We ran r2SCAN meta-GGA on the (112) surface of BaAgSeF (space group P4/nmm) and found that its surface energy is 0.56 J/m².
We ran r2SCAN meta-GGA on the (110) surface of NiGeAs (space group Pmn21) (no spin) and found that its surface energy is 0.89 J/m².
When the (110) facet of GaO<sub>6</sub>Sr<sub>2</sub>Ta (space group I4/m) is calculated with r2SCAN+rVV10, the surface energy is 1.55 J/m².
When the (0001) surface of RbScO2 (space group R-3m) is calculated with r2SCAN+rVV10, the surface energy is 0.80 J/m².